First-principles data

Calculations on a neutral Cu-on-Rh antisite defect (Cu_{Rh}) (site 2 of 5) in tetragonal Rh14CuAl in P4/mmm (32 atoms per supercell) with optB86b-vdW yield a density of states within about 0.4 eV of the Fermi level of 1.346 states/eV per atom.
With r²SCAN, we obtain for substitutional Pb on the Bi site (Pb_{Bi}) in tetragonal YZrBi in I4/mmm (sublattice concentration 1/10) a density of states within about 0.4 eV of the Fermi level of 0.943 states/eV per atom.
With HSE06, we obtain for a neutral Co vacancy defect (v_{Co}) (next to 10 Co and 2 Rh) in tetragonal RhCo8 in I4/mmm (27 atoms per supercell) (remark: doubtful: the cells may be in different spin or electronic states, so their differences needn't come from the stated change) a density of states within about 0.4 eV of the Fermi level of 0.320 states/eV per atom, a spin polarisation near the Fermi level of -26.02 %, a net spin moment of the cell of 47.55 μB and a largest spin moment on one atom of 2.199 μB.
Calculations on a neutral Ge vacancy defect (v_{Ge}) (5-fold site) in tetragonal Ba2Ag4SnGe3 in P-4m2 (30 atoms per supercell) with HSE06 yield a density of states within about 0.4 eV of the Fermi level of 0.382 states/eV per atom.
Calculations on Ni substituting for Cu in CuGa5 in I4/mcm (1 in 4) with PBEsol yield a density of states within about 0.4 eV of the Fermi level of 0.279 states/eV per atom.
Calculations on substitutional B on the C site (B_{C}) (next to 4 Si) in orthorhombic GeSi2C2Sn in Pmm2 (sublattice concentration 1/8) with SOGGA yield a density of states within about 0.4 eV of the Fermi level of 0.161 states/eV per atom.
With HSE06, we obtain for W3Mo2Ge2Si8 in C2/m a density of states within about 0.4 eV of the Fermi level of 0.072 states/eV per atom.
With r²SCAN, we obtain for substitutional Fe on the Mn site (Fe_{Mn}) in orthorhombic Mn2ZrCSi in Cmcm (sublattice concentration 1/12) a density of states within about 0.4 eV of the Fermi level of 0.517 states/eV per atom, a spin polarisation near the Fermi level of -5.34 %, a net spin moment of the cell of 15.91 μB and a largest spin moment on one atom of 1.647 μB.